## Sr2GeO4 (I4/mmm), -1% biaxial strain in the (001) plane
PET-MAD-S 1.6 (machine-learned potential) results
atomic volume: 12.8 A^3/atom